DFT results

crystal; space group; system; functional; remark; result
Mo2VTiO6; R3; substitutional scandium on the titanium site, site fraction 1/4; DFT (PBEsol); doubtful; ΔE_sub -0.9 eV
Ga2Mn2Sc2C; C2/m; (0 1 0)-oriented surface, 4.9 Å thick; DFT (PBEsol); -; "density of electronic states g(E) within roughly 0.2 eV on either side of the Fermi level 0.829 states/eV per atom; spin polarization P close to the Fermi level -18.20 %; maximum local spin moment 2.173 μ_B"
GaNiHf; P-62m; substitutional zinc on the gallium site, site fraction 1/9; HISS; -; density of electronic states g(E) within roughly 0.4 eV on either side of the Fermi level 0.255 states/eV per atom
ZnInBr3; P1; substitutional gold on the zinc site (site 1 of 2), site fraction 1/6; DFT (PBEsol); -; ΔE_sub 2.3 eV
YInSe3; R3m; -; rVV10; -; electron effective mass 0.18 m_e
ScLa4; I4/mmm; (1 1 0)-oriented surface, 10.2 Å thick; MACE-MPA-0 (machine-learned potential); -; γ_surf 0.7 J m⁻²
ZnPtBa; P-6m2; (11-20)-oriented surface, 4.4 Å thick; MACE-MPA-0 (machine-learned potential); -; γ_surf 0.6 J m⁻²
MoTiV2O8; Immm; -; DFT (r2SCAN); -; atomic volume 10 Å³ per atom